DFT results

Q: What does RPBE//rev-vdW-DF2 give for Ru(CO)₃ on the (0001) surface of ruthenium (remark: the same calculation in rev-vdW-DF2 missed its lab check)?
A: The formation energy (against Ru(s), CH4(g), H2O(g) and H2(g)) is 4.94 eV.

Task: estimate the r2SCAN+rVV10//rev-vdW-DF2 result for Al(CH3)F adsorbed on Mo(321) (remark: the same calculation in rev-vdW-DF2 missed its lab check).
Answer: formation energy (against Al(s), CH4(g), HF(g) and H2(g)) -3.00 eV

Task: estimate the DFT-r2SCAN result for a molecule of N₂ occupying an interstice of a low-density amorphous InGaZnO₄ network (mass density 5.24 g/cm³) (site adjoining a void, optimized at q = 0 to molecular N₂, one N with no M–N bond, the other with a 2.61 Å bond to In, ε_F at the CBM, chemical potential from N₂ gas) (remark: a learned potential made the glass; not checked against measurements; without dispersion; one site in one model).
Answer: formation energy (charge 0) -0.03 eV